Computed values

[r²SCAN+rVV10] Na3Ca2EuBiSb2 (Amm2): electron effective mass me* along the a direction = 0.11 m_e, electron effective mass along c = 0.68 m_e, me* along b = 0.99 m_e
[r²SCAN+rVV10] CsTlPaBr6 (P-31c): electron effective mass in the ab plane = 11 m_e, electron effective mass along c = 13 m_e
[r2SCAN meta-GGA] K2Na2Sm4Nb2O13 (C2/c): electron effective mass along c = 11 m_e, me* along b = 22 m_e
[r²SCAN+rVV10] UH4I5 (I4): electron effective mass in the ab plane = 20 m_e, electron effective mass along c = 1.9 m_e
[r²SCAN+rVV10] Sb3AsTe6 (P21/m): me* along b = 0.11 m_e, conduction-band effective mass at 4° from the a axis = 0.19 m_e, effective mass of electrons at an angle of 4° to the normal of the ab plane = 0.46 m_e
[r2SCAN meta-GGA] Li2ScSbSe4 (P2/m): me* along b = 0.40 m_e, effective mass of electrons in the [101] direction = 1.0 m_e, effective mass of electrons in the [10−1] direction = 10 m_e
[r²SCAN+U] Rb2NaUBr6 (P21/c): effective mass of electrons at an angle of 11° to the normal of the ab plane = 38 m_e
[r²SCAN+U] CeIn2GaI6 (R3): electron effective mass in the ab plane = 37 m_e, electron effective mass along c = 34 m_e